Calculations on Al₂ZnPtY in I4mm, No. 107 with r2SCAN+SOC yield a volume of 18.4 Å³/atom.
With DFT-HSE06, we obtain for GaFrSSe(1 0 0) in P1̄, No. 2 (16.6 Å film) an ionization energy of 5.76 eV.
With DFT-PBEsol, we obtain for neutral antisite Al on the Fe sublattice (Al_Fe) in AlFeMnNb in F4̄3m, No. 216 (32-atom cell) a density of states within about 0.4 eV of the Fermi level of 0.914 states/eV per atom, a spin polarisation near the Fermi level of -47.09 %, a net spin moment of the cell of 6.601 μB and a largest spin moment on one atom of 0.840 μB.
Calculations on Si incorporated on the As sublattice (Si_As) in Cu₄BaAs₂ in R3̄m, No. 166 (1 in 8) with DFT-r2SCAN yield a substitution energy of 0.64 eV.
Calculations on H incorporated on the O sublattice (H_O) in Ca₄AsBiO in I4mm, No. 107 (1 in 5) with DFT-HSE06 yield a substitution energy of 5.73 eV.
Calculations on Ge incorporated on the Ga sublattice (Ge_Ga) in Ga₄La₃Cl in I4/mcm, No. 140 (1 in 16) with TM yield a density of states within about 0.4 eV of the Fermi level of 0.402 states/eV per atom.
Calculations on Ge incorporated on the Si sublattice (Ge_Si) (4-fold site) in Pd₄MgSr₂Si₃ in P4̄m2, No. 115 (1 in 12) with optB88-vdW (remark: doubtful: it includes the strain energy of another functional's geometry) yield a substitution energy of -0.17 eV.
With PET-OMat-S (machine-learned potential), we obtain for Co₃Mn₂Si in Cmmm, No. 65 a shear modulus (Hill average) of 97.28 GPa, a Young's modulus (Hill average) of 250.6 GPa, a Poisson's ratio (Hill average) of 0.288, a longitudinal speed of sound in a polycrystal of 6.526 km/s, a transverse speed of sound in a polycrystal of 3.562 km/s and an elastic Debye temperature of 526.1 K.